First-principles data

a-InGaO (In:Ga = 3:1), nearest metal to an H on metal at interstitial H (charge -1) / r²SCAN ΔSCF (remark: not checked against measurements; a learned potential made the glass; without the cell's charged background, about 0.2 eV higher per unit of positive charge; some sites may ionize in a larger cell; some sites aren't minima in HSE06; some sites include a lasting rearrangement of the glass; most sites probably have a lower form) / average In 3d chemical shift at 26 indium sites from the mean indium binding energy in the defect-free film -0.21 eV / lowest shift in In 3d core-electron binding energy (ΔCEBE) among 26 indium sites, measured from the indium mean in the defect-free film -0.63 eV / highest In 3d core-level shift among 26 In sites, relative to the mean In 3d binding energy of the defect-free film 0.22 eV / chemical shift of the In 3d binding energy with respect to its average in the defect-free film, averaged over the 10 In atoms bound to 4 O and 1 H -0.01 eV / chemical shift of the In 3d binding energy with respect to its average in the defect-free film, averaged over the 14 In atoms bound to 5 O and 1 H -0.36 eV
Co substituting for Al at the Al3Sc(111)/Ta-terminated WC-type TaN(0001) coincidence interface, interfacial solute density of one atom per 0.87 nm², 1:4 surface cells in coincidence at 0°, TaN side strained by -1.6% and -1.6% / r2SCAN (remark: not checked against measurements; an idealized interface, with no sites tried inside the TaN) / segregation energy at the most stable site, relative to a substitutional site in bulk Al3Sc (negative = favorable segregation) 0.35 eV
wurtzite AlN (P63mc), Hf on Al's site next to a vacancy of N, charge +1, spin 1/2, about Cs symmetry / DD-PBE0 on HSE06 geometries / N↑ − N↓ summed over all Al atoms 0.39 electrons / N↑ − N↓ summed over all Hf atoms 0.35 electrons / N↑ − N↓ summed over all N atoms 0.25 electrons
TiSi2 (Fddd), randomly placed Zn atoms on Si sites, 6.2 defects per 100 lattice sites, i.e. 9% of the Si sublattice, static lattice, directionally averaged / r²SCAN + Kubo-Greenwood on PBEsol geometries / ρ_0 37.7 uOhm cm / residual resistivity per unit defect concentration 6.1 μΩ cm per % of sites
4H-SiC (P6_3mc), Ru_i, total magnetization (μB): 1 for q = +1, 0 for q = 0, metastable minimum for q = +1 / r2SCAN (remark: one charge is never the lowest (negative U); from an extrapolated curve; such barriers missed their lab check, and real ones can be far lower) / classical hole trapping barrier from configuration-coordinate potential energy curves, defect charge 0 before capture 0.64 eV
the gas-phase protolysis HfH3F + H2 → HfH4 + HF / collision-limit rate theory on CCSD(T)//ωB97X-D3(BJ) (remark: the same calculation in ωB97M-V missed its lab check on rates; no saddle was found, and the real rate may be far lower) / upper bound on log10(k_∞/cm³ molecule⁻¹ s⁻¹) at 100 °C -43.0 / upper bound on log10(k_∞/cm³ molecule⁻¹ s⁻¹) at 200 °C -35.8 / upper bound on log10(k_∞/cm³ molecule⁻¹ s⁻¹) at 300 °C -31.0 / upper bound on log10(k_∞/cm³ molecule⁻¹ s⁻¹) at 400 °C -27.7
monoclinic ZrO2 (P2_1/c), N_O-Ge_Zr pair, charge 0, spin 1/2, on the O site with 3 Zr at a mean 2.09 Å, about C1 symmetry, nucleus: Zr with 6 O at 2.03 to 2.27 Å and 1 N at 2.28 Å, 2.28 Å from the atom with the most spin / DD-PBE0 on HSE06 geometries (remark: this charge is never the stable one) / C_Q(⁹¹Zr) 26.5 MHz / spin-up minus spin-down electron count in the atom's Voronoi cell -0.004 electrons
one Cl atom on free-standing graphene with a divacancy whose 4 rim atoms are replaced by N and O in turn, where it comes down on the surface / RPBE-D3(0) on r²SCAN+rVV10 geometries / total magnetic moment μ_tot (spin contribution) 0.80 Bohr magnetons
MoH(O)2Cl + SiH4 → MoH2(O)2 + SiH3Cl (gas-phase ligand exchange) / ωB97X-D3(BJ) / Δ‡S at 298 K and 1 bar (singlet PES, referenced to separated reactants) -144.3 J/(mol K) / zero-point energy of the singlet transition state relative to the separated reactants 7.8 kJ/mol
sapphire (Al2O3), Mo_Al, charge -1, spin 1, about C3 symmetry, nucleus: O with 3 Al at 1.80 to 1.93 Å and 1 Mo at 2.10 Å, 2.1 Å from the atom with the most spin, mean of 3 alike / r²SCAN on HSE06 geometries / eQV_zz/h at the ¹⁷O nucleus 2.39 MHz / spin-up minus spin-down electron count in the atom's Voronoi cell 0.067 electrons
Al2Pt (Fm-3m), vacancy-mediated migration of Nb, on the Al sublattice, in a pair with one Al vacancy / PBEsol on r²SCAN geometries (remark: not checked against measurements) / solute–vacancy binding energy (positive = attractive) 0.12 eV
the reactant complex of the gas-phase abstraction Cu(hfac)(vtms) + OH → Cu(Si(CH2)(CH3)2(CHCH2))(hfac) + H2O, doublet; hfac: hexafluoroacetylacetonate, vtms: vinyltrimethylsilane, SiC5H12 / ωB97X-D3(BJ) / C–H separation for the bond that undergoes scission in the reaction 1.10 Å / MBO(C–H) for the bond broken during the reaction 0.91 / d(O–H) for the bond formed by the reaction 2.46 Å / MBO of the O–H bond that forms in the reaction 0.00